Computed values

[PBEsol] Cd5HgSe6 in P-3m1: cell volume per atom = 22.5 Å³ per atom
[PET-OMat-S (machine-learned potential)] NdSn2Pb in P4/mmm: G_VRH = 13.35 GPa, Young's modulus (Voigt–Reuss–Hill average) = 36.77 GPa, second-order elastic constant C11 = 60.76 GPa, second-order elastic constant C12 = 41.65 GPa, second-order elastic constant C13 = 45.71 GPa, second-order elastic constant C33 = 60.73 GPa